formula & symmetry & case & functional & remark & result \\
\hline
o-hafnia & Pca2$_{1}$, No. 29 & Al–Y complex (Al$_{\mathrm{Hf}}$–Y$_{\mathrm{Hf}}$), charge -1, spin 1/2, about C1 symmetry, nucleus: O with 1 Al at 1.99 Å, 2 Hf at 2.06 to 2.19 Å and 1 O at 2.28 Å, 2.28 Å from the atom with the most spin & r²SCAN on HSE06 geometries & this charge is never the stable one; the electron may be partly the host's own; in a test radical the isotropic part was over 25% off the all-electron value & isotropic hyperfine interaction with the oxygen-17 nucleus -63.1 MHz; anisotropic part b of the ¹⁷O hyperfine interaction (A∥ = a$_{iso}$ + 2b) -46.1 MHz \\
monoclinic ZrO2 & P21/c & Hf on Zr's site next to Ta on Zr's site, charge 0, spin 1/2, about C1 symmetry, nucleus: O with 3 Zr at 2.17 to 2.25 Å and 1 Ta at 2.23 Å, 2.23 Å from the atom with the most spin & PBEsol on HSE06 geometries & - & isotropic hyperfine interaction with the oxygen-17 nucleus 2.37 MHz; anisotropic part b of the ¹⁷O hyperfine interaction (A∥ = a$_{iso}$ + 2b) -1.36 MHz; quadrupolar coupling constant χ of oxygen-17 -1.46 MHz; net spin within the atom's Voronoi cell 0.025 electrons \\